Calculated properties

With RPA, on RPBE's structures, we obtain for a (0001)-oriented DyTh<sub>2</sub> surface (space group P-3m1) an adsorption energy of OH in the random phase approximation of -2.86 eV.